Computed values

Compound; Symmetry; Method; Result
Nb2CS2; R-3m; r²SCAN+rVV10; "plasma frequency 3.96 eV; RMS Fermi velocity 5.58 ×10⁵ m/s; product of resistivity and mean free path 18.9 ×10⁻¹⁶ Ω m²; smallest principal plasma frequency 1.84 eV; max. plasma freq. 4.67 eV; best-axis ρλ 13.7 ×10⁻¹⁶ Ω m²"
Bi7Sb; Cm; r²SCAN+rVV10; "plasma frequency 1.76 eV; RMS Fermi velocity 7.30 ×10⁵ m/s; product of resistivity and mean free path 121 ×10⁻¹⁶ Ω m²; smallest principal plasma frequency 1.71 eV; max. plasma freq. 1.81 eV; best-axis ρλ 118 ×10⁻¹⁶ Ω m²"
Ho5Tl3; P63/mcm; r2SCAN; "plasma frequency 1.79 eV; RMS Fermi velocity 1.87 ×10⁵ m/s; product of resistivity and mean free path 33.0 ×10⁻¹⁶ Ω m²; smallest principal plasma frequency 1.68 eV; max. plasma freq. 1.98 eV; best-axis ρλ 27.3 ×10⁻¹⁶ Ω m²"
Ba2Pd4GaSn3; P-4m2; r2SCAN; "plasma frequency 4.09 eV; RMS Fermi velocity 4.80 ×10⁵ m/s; product of resistivity and mean free path 14.9 ×10⁻¹⁶ Ω m²; smallest principal plasma frequency 3.13 eV; max. plasma freq. 4.49 eV; best-axis ρλ 12.1 ×10⁻¹⁶ Ω m²"
ScHf3Zr2N6; C2/m; r2SCAN; "plasma frequency 5.84 eV; RMS Fermi velocity 7.32 ×10⁵ m/s; product of resistivity and mean free path 11.4 ×10⁻¹⁶ Ω m²; smallest principal plasma frequency 4.80 eV; max. plasma freq. 6.61 eV; best-axis ρλ 9.48 ×10⁻¹⁶ Ω m²"
Ca5Rh2Sb; I4/mcm; r2SCAN; "plasma frequency 2.11 eV; RMS Fermi velocity 3.15 ×10⁵ m/s; product of resistivity and mean free path 38.4 ×10⁻¹⁶ Ω m²; smallest principal plasma frequency 1.89 eV; max. plasma freq. 2.22 eV; best-axis ρλ 35.3 ×10⁻¹⁶ Ω m²"
Sc3Te3Se; I4132; r²SCAN+rVV10; "plasma frequency 2.58 eV; RMS Fermi velocity 3.72 ×10⁵ m/s; product of resistivity and mean free path 28.7 ×10⁻¹⁶ Ω m²"
MgNb2Ir2; P4/mbm; r2SCAN; "plasma frequency 3.51 eV; RMS Fermi velocity 3.58 ×10⁵ m/s; product of resistivity and mean free path 15.8 ×10⁻¹⁶ Ω m²; smallest principal plasma frequency 3.28 eV; max. plasma freq. 3.93 eV; best-axis ρλ 11.9 ×10⁻¹⁶ Ω m²"
SmCoGa5; P4/mmm; r2SCAN; "plasma frequency 4.78 eV; RMS Fermi velocity 7.68 ×10⁵ m/s; product of resistivity and mean free path 16.9 ×10⁻¹⁶ Ω m²; smallest principal plasma frequency 3.57 eV; max. plasma freq. 5.28 eV; best-axis ρλ 14.0 ×10⁻¹⁶ Ω m²"
Y2Pd3Ag2; C2/m; r2SCAN; "plasma frequency 3.85 eV; RMS Fermi velocity 5.51 ×10⁵ m/s; product of resistivity and mean free path 19.3 ×10⁻¹⁶ Ω m²; smallest principal plasma frequency 3.44 eV; max. plasma freq. 4.12 eV; best-axis ρλ 16.3 ×10⁻¹⁶ Ω m²"
Zr2MnRu5B2; P4/mbm; r2SCAN; "plasma frequency 2.75 eV; RMS Fermi velocity 2.73 ×10⁵ m/s; product of resistivity and mean free path 20.5 ×10⁻¹⁶ Ω m²; smallest principal plasma frequency 2.68 eV; max. plasma freq. 2.78 eV; best-axis ρλ 18.7 ×10⁻¹⁶ Ω m²"
SrAu8Zn4; I4/mmm; r2SCAN; "plasma frequency 5.83 eV; RMS Fermi velocity 9.38 ×10⁵ m/s; product of resistivity and mean free path 14.2 ×10⁻¹⁶ Ω m²; smallest principal plasma frequency 5.69 eV; max. plasma freq. 5.90 eV; best-axis ρλ 14.0 ×10⁻¹⁶ Ω m²"